Calculated properties

HSE03 run on La3Au4Sn2 (C2/m), (010) surface, 4.7 Å film finished: calculated E_gap = 0.00 eV
vdW-DF-cx run on AlTi2N (P63/mmc) finished: calculated E_gap = 0.00 eV; vs measured: band gap 0 eV (MAX phase, a metal, no gap)
HSE06 hybrid DFT run on InAl2BAs4 (R3m), (11-20) surface, 9.8 Å film finished: calculated E_gap = 1.06 eV
DFT-LDA run on Ag6CuPd (Fmmm) finished: calculated E_gap = 0.00 eV
vdW-DF-C09 run on Y2RhGa3 (P63/mmc), (10-10) surface, 4.7 Å film finished: calculated E_gap = 0.00 eV
HSE06 hybrid DFT run on Pt4Ti, (001)-oriented film, ≈14-Å-thick layer, indices in the ordered crystal's lattice basis finished: calculated E_gap = 0.00 eV
HSE06 hybrid DFT run on IrTa, (101)-oriented film, approx. thickness: 11 Å, orientation: {210} (parent cubic basis), substitution: Pd for outermost Ir finished: calculated E_gap = 0.00 eV
HSE06 hybrid DFT run on In5AsSb4 (I-4) finished: calculated E_gap = 0.27 eV
HSE06 hybrid DFT run on AuPdCa2 (P21/m) finished: calculated E_gap = 0.00 eV
r2SCAN+rVV10 run on TiNiCuAl (F-43m), (110) surface, 6.2 Å film finished: calculated E_gap = 0.00 eV
HSE06 hybrid DFT run on V3B2 (P4/mbm) finished: calculated E_gap = 0.00 eV; vs measured: band gap 0 eV (metallic, no gap)
GGA-PBEsol run on Fe4HfGe2 (P42/mnm), (100) slab, film thickness 10.4 Å finished: calculated E_gap = 0.00 eV
HSE06 hybrid DFT run on GaPtCoMn (F-43m), (110) slab, film thickness 6.3 Å finished: calculated E_gap = 0.00 eV
HSE12s run on FeF2, (001) film, about 10 Å thick, with Cl for the outermost F finished: calculated E_gap = 4.07 eV
optPBE-vdW run on NiAgCu2Al6 (Cm), (010) surface, 6.2 Å film finished: calculated E_gap = 0.00 eV
GGA-PBEsol run on AlAgCoTi (P4mm), (110) slab, film thickness 12.1 Å finished: calculated E_gap = 0.00 eV